First-principles data

HoCoSi (Pnma), (201) surface, no spin by DFT-PBEsol -> surface energy 1.65 J/m²
TaCuSi (I4/mmm), (110) surface by DFT-r2SCAN -> surface energy 1.91 J/m²
YMoB4 (041) surface (Pbam) by r²SCAN+rVV10 -> surface energy 2.76 J/m²
C6Cl6 (P21/c), (001) surface by r²SCAN+rVV10 -> surface energy 0.12 J/m²
Cs6CdGeSb4 (P21/m), (10-2) surface by DFT-r2SCAN (remark: perhaps lowered by a distortion) -> surface energy 0.14 J/m²
Sr2Bi2ZnTi3O12 (110) surface (C2) by DFT-r2SCAN (remark: may be polar) -> surface energy 1.38 J/m²
Pr4BiPdTe3 (10-11) surface (R3m) by r²SCAN+rVV10 -> surface energy 0.64 J/m²
Gd5Zn2As3O5 (01-12) surface (P3m1) by DFT-r2SCAN (remark: may be polar) -> surface energy 0.87 J/m²
Sm2Au9Al3 (001) surface (C2/c) by DFT-r2SCAN -> surface energy 1.07 J/m²
FeO(OH) (R3m), (01-15) surface plane by r²SCAN+rVV10 -> surface energy 0.89 J/m² [experiment: FeO(OH) (lepidocrocite (γ), Cmcm): mean surface energy = 0.62 J/m² (surface enthalpy, unhydrated surface)]
NF3 (100) surface (I-43m) by r²SCAN+rVV10 -> surface energy 0.05 J/m²
C54 TiSi2 (001) surface by DFT-r2SCAN -> surface energy 2.00 J/m²
ordered ReSe0.5S1.5 (001) surface (Imm2) by r²SCAN+rVV10 (remark: may be polar) -> surface energy 0.93 J/m²
ordered K0.875Na0.125NbO2F2 (001) surface (Pm) by DFT-r2SCAN -> surface energy 0.42 J/m²
Rb4FeCrO8 (P21/m), (001) surface by DFT-r2SCAN -> surface energy 0.25 J/m²
MgCu6Ga6 (031) surface (Immm) by DFT-r2SCAN -> surface energy 1.07 J/m²